compound & space group & system & method & remark & A_iso(¹⁷⁷Hf) [MHz] & ¹⁷⁷Hf anisotropic hyperfine parameter b (A∥ = a + 2b) [MHz] \\
\hline
monoclinic HfO2 & P21/c & Zr on Hf's site next to interstitial N, charge +2, spin 1/2, about C1 symmetry, nucleus: Hf with 7 O at 2.03 to 2.43 Å, 3.28 Å from the atom with the most spin & r2SCAN on HSE06 geometries & the isotropic part lacks core polarization & 11.2 & 1.22 \\
HZO & Pc & Hf-site Sc (Sc_{Hf}), polar orthorhombic phase, Hf and Zr in alternate (001) planes, charge 0, spin 1/2, about C1 symmetry, nucleus: Hf with 7 O at 2.03 to 2.25 Å, 2.25 Å from the atom with the most spin & DD-PBE0 on HSE06 geometries & a lower, rearranged state exists; the isotropic part lacks core polarization & -14.7 & -0.66 \\